Calculated properties

Within r²SCAN, an O atom (bonded to 1 In, 1 Ga and 2 Zn at 1.93 to 2.22 Å) in amorphous mixed oxide of indium, gallium and zinc in the atomic proportions 2:1:2 (quenched, defect-free, sample ID 2) (remark: such values missed their lab check; a learned potential made the glass) is found to have a quadrupole coupling C_Q of ¹⁷O of 3.51 MHz and a field-gradient asymmetry η of 0.59.

An O atom (bonded to 1 In, 1 Ga and 1 Zn; 3.02 Å from the defect) at an O vacancy holding one H (charge -1; as H on metal; the missing O was bonded to 1 Ga and 2 Zn; nearest metals Zn at 1.8 Å, Zn at 2.5 Å, Ga at 2.7 Å, Zn at 3.4 Å and Ga at 3.8 Å) in amorphous InGaZnO4 of low density (5.53 g/cm³) was studied in HSE06 on r2SCAN geometries (remark: such values missed their lab check; a learned potential made the glass; metals trap two of the electrons, and in HSE06 such forms are almost never as stable as charge +1), where its quadrupole coupling C_Q of ¹⁷O equals 4.86 MHz.

Nickel at a substitutional site in silicon (charge -2, spin 1, about C3v symmetry, nucleus: Si with 4 Si at 2.36 Å, 5.9 Å from the atom with the most spin, mean of 6 alike) was studied in r2SCAN on HSE06 geometries (remark: the isotropic part lacks core polarization), where its isotropic ²⁹Si hyperfine coupling a equals -15.2 MHz and its axial ²⁹Si hyperfine coupling b (A∥ = a + 2b) equals -1.67 MHz.

Within PBE0-D3(BJ)//ωB97X-D3(BJ), the gas-phase ion-pair formation e⁻ + SnH3(SMe) → SnH3⁺ + SMe⁻ + e⁻ (remark: not checked against measurements) is found to have a thermochemical threshold energy at 0 K of 8.78 eV.

Within PBEsol, wurtzite AlN with Mg on 16.7% of the cation sites and Ta on 8.33% of the cation sites ((0001) film at -3% biaxial strain, one quasi-random Al36Mg8Ta4N48 cell, lowest unconstrained path found for polarization reversal in 48 formula units) (remark: not checked against measurements) is found to have a switching barrier of 89.9 meV per formula unit.

A Ga atom (bonded to 4 O; 3.39 Å from the defect) at an O vacancy (charge 0; the missing O was bonded to 1 In and 2 Ga; nearest metals Ga at 1.5 Å, Ga at 1.6 Å, In at 2.3 Å, Zn at 3.1 Å and Ga at 3.4 Å) in amorphous mixed oxide of indium, gallium and zinc in the atomic proportions 1:1:2 was studied in LAK on r2SCAN geometries (remark: such values missed their lab check; a learned potential made the glass), where its quadrupole coupling C_Q of ⁷¹Ga equals 18.6 MHz.

Within r2SCAN+rVV10, Al<sub>0.67</sub>Sc<sub>0.33</sub>N in the flat-layer P6_3/mmc-type hexagonal structure (planarity imposed), 16.7% of cation sites occupied by La (epitaxially strained to the (0001) plane of the wurtzite phase at +3% biaxial strain, single Al<sub>24</sub>Sc<sub>16</sub>La<sub>8</sub>N<sub>48</sub> SQS) (remark: not checked against measurements) is found to have an energy relative to the wurtzite film of 143.1 meV per formula unit.

An In atom (bonded to 6 O at 2.06 to 2.25 Å) in amorphous In-Ga oxide (In:Ga = 3:1) (defect-free, quenched sample 1) was studied in LAK on r2SCAN geometries (remark: such values missed their lab check, which had only other elements; a learned potential made the glass; the sign means little, as η is near 1), where its quadrupole coupling C_Q of ¹¹⁵In equals 171 MHz.

Within r2SCAN on r2SCAN+rVV10 geometries, zirconium substituted for hafnium at the head-to-tail 90° domain wall on the (011) plane of HfO<sub>2</sub> (space group Pca2_1) (twin with axes permuted to (a,c,b), O remaining in its tetrahedral cation cage as the wall advances, one defect of charge 0 per 74 Å² of wall, located at (0.5, 0.5, 0) in the nonpolar parent cell) (remark: not checked against measurements) is found to have a barrier for the wall to step through the defect (easier direction) of 0.040 eV, a barrier for the wall to step through the defect (harder direction) of 0.086 eV, a highest overall climb for the wall to pass the defect (easier direction) of 0.114 eV, a highest overall climb for the wall to pass the defect (harder direction) of 0.114 eV and a barrier for the same area of wall without the defect of 0.064 eV.

Within ωB97M-V//ωB97X-D3(BJ), gaseous MoCp(NH2)2⁻ (anion of: diamido(cyclopentadienyl)molybdenum) (remark: a ground state's spin is unsure) is found to have a ground-state spin multiplicity of 3.

the reaction MoCl5* → MoCl4* + Cl* on Si-terminated tetragonal MoSi2(112) was studied in harmonic transition-state theory on rev-vdW-DF2 (remark: this method missed its lab check on barriers), where its log10 of the forward rate constant in s⁻¹ (200 °C) equals 12.0, its log10 of the forward rate constant in s⁻¹ (300 °C) equals 12.2, its log10 of the forward rate constant in s⁻¹ (400 °C) equals 12.3, its log10 of the backward rate constant in s⁻¹ (300 °C, per site at unit coverages) equals 6.6 and its log10 of the reaction probability per collision from the gas (300 °C) equals 0.0.

Fluorine incorporated on the oxygen sublattice in HZO (space group Pc) (polar orthorhombic phase, Hf and Zr in alternate (001) planes, charge 0, spin 1/2, on the O site with 1 Hf and 2 Zr at a mean 2.11 Å, about C1 symmetry, nucleus: Zr with 7 O at 2.07 to 2.22 Å, 3.33 Å from the atom with the most spin) was studied in DD-PBE0 on HSE06 geometries (remark: hardly checked against measurements for such a metal; the orbital term is left out, and may be large; the isotropic part lacks core polarization), where its axial ⁹¹Zr hyperfine coupling b (A∥ = a + 2b) equals -3.32 MHz.

Within TASK on r2SCAN geometries, SnO<sub>2</sub> (space group P42/mnm) with 3.12% of the Sn atoms replaced by Mo (8.6×10²⁰ cm⁻³) (neutral dopants in a periodic supercell, undoped r2SCAN lattice parameters, without SOC) (remark: not checked against measurements) is found to have a magnetic moment per dopant of 2 μB, a magnetic moment on Mo of 1.80 μB and a magnetic moment on Mo's neighbors of -0.12 μB.

Within harmonic transition-state theory on rev-vdW-DF2, CH<sub>2</sub>NH<sub>2</sub>(a) → CHNH<sub>2</sub>(a) + H(a) on the Al-terminated (110) face of Al<sub>3</sub>Ti (remark: this method missed its lab check on barriers) is found to have a log10 of the forward rate constant in s⁻¹ (200 °C) of 3.9, a log10 of the forward rate constant in s⁻¹ (300 °C) of 5.5, a log10 of the forward rate constant in s⁻¹ (400 °C) of 6.6 and a log10 of the backward rate constant in s⁻¹ (300 °C, per site at unit coverages) of 10.6.

Within r2SCAN+rVV10, tricarbonyl(1,3-cyclohexadiene)ruthenium adsorbed on methylated a-SiO<sub>2</sub> representing SiOCH, with surface densities of 2.8 nm⁻² for Si-CH<sub>3</sub> and 1.4 nm⁻² for OH (1.45 nm² surface unit cell) (remark: not checked against measurements; one patch of a glass that a learned potential made; the slab may have a lower form) is found to have a molecular adsorption energy (negative if bound) of -0.68 eV.

Within RPBE, W substituting for Rh at the Σ3 (112)[1-10] symmetric tilt grain boundary in CsCl-type RhAl (one solute atom per 0.87 nm²) (remark: not checked against measurements) is found to have a Rice-Wang change in the work of separation per solute atom (negative if embrittling) (solute left where the cleavage finds it) of 1.33 eV.

A vacancy on the tantalum sublattice in tantalum disilicide (space group P6<sub>2</sub>22) was studied in PBEsol + transition-state theory with r2SCAN vibrations (remark: the same calculation in r2SCAN missed its lab check on diffusion in compounds; a lower path may exist), where its log10 of the defect's own diffusion coefficient in cm²/s at 300 °C (along c) equals -44.6.

Within r2SCAN + SOC, LuGe<sub>2</sub> (space group Cmcm) (crystal structure from r2SCAN, cell edges c, a, b in order of increasing length) is found to have a ballistic conductance per area (across the (111) plane) of 0.629 ×10¹⁵ S/m².

Within rev-vdW-DF2, B in place of one Zr atom 4.3 Å below the Si-terminated ZrSi2(021) surface (axes c < a < b, B relaxes off the site) (remark: metastable, as a structure with a displaced host atom lies lower) is found to have a height of B above the clean surface's top atoms of -3.39 Å, a displacement of B from the lattice site of 1.47 Å, a distance from B to the nearest Si of 1.98 Å, a distance from B to the nearest Zr of 2.42 Å, a Bader charge of B of -1.41 e and a largest displacement of a host atom of 0.58 Å.

Within transition-state theory on rev-vdW-DF2//r2SCAN+rVV10, the ligand transfer F* + Hacac → acac* + HF, which hands acac to a top Sc atom (originally bonded to 5 F) on 5-fold site on the ScF<sub>3</sub>(100) surface (surface unit cell of 1.62 nm²) (remark: r2SCAN+rVV10 missed its lab check on barriers; a higher saddle may lie on the way; a lower path may exist; the products lie above the transition state) is found to have a log10 of the rate constant of crossing the barrier in s⁻¹ (from the adsorbed state, 150 °C) of 1.4, a log10 of the rate constant of crossing the barrier in s⁻¹ (from the adsorbed state, 250 °C) of 3.4 and a log10 of the rate constant of crossing the barrier in s⁻¹ (from the adsorbed state, 350 °C) of 4.8.

The etch step *AlCl + HCl(g) → *AlCl-Cl + H (on 1 Cl) (HCl splitting its H-Cl bond) on chlorinated α-Al2O3(0001), with 5.1 terminal Cl and 5.1 bridging OH per nm² (1.37 nm² cell) was studied in r2SCAN+rVV10, where its Al-Cl distance at the transition state (a bond that the reaction forms) equals 2.38 Å, its Cl-H distance at the transition state (a bond that the reaction breaks) equals 1.50 Å and its lower bound on the transition state's imaginary frequency equals 225 cm-1.

Within LAK on r2SCAN geometries, an O atom (bonded to 4 In and 1 Ga at 1.93 to 2.56 Å) in amorphous indium-gallium oxide (2:1 In:Ga) (quenched, defect-free, sample ID 2) (remark: such values missed their lab check; a learned potential made the glass; the sign means little, as η is near 1) is found to have a quadrupole coupling C_Q of ¹⁷O of -0.74 MHz.

Ag on Hf's site in HfO2 (space group Pca21) was studied in r²SCAN, where its distance from the Ag atom to its nearest neighbour, O (charge -3) equals 2.19 Å and its displacement of the Ag atom from the lattice site (charge -3) equals 0.10 Å.

The initial uptake of tricarbonyl(trimethylenemethane)ruthenium after the inhibitor acetic acid (100 Pa; a layer with a one-molecule gap in each cell wherever it stays) on Si(100)-(2×1), with one H on each dimer atom versus amorphous SiO2 with 4.1 OH per nm² (precursor at 10 Pa) was studied in transition-state theory on r2SCAN+rVV10 (no better than guessing on published processes) (remark: this method missed its lab check on sticking probabilities; first steps on ideal surfaces, not a film's selectivity; one patch of a glass that a learned potential made; the reference surface relaxed to a lower form; the slab has a lower form; this approach missed its lab check on selectivity; uptake on H-terminated Si is rough), where its log10 of the uptake rate on H-terminated Si over that on SiO2 (150 °C) equals -2.7.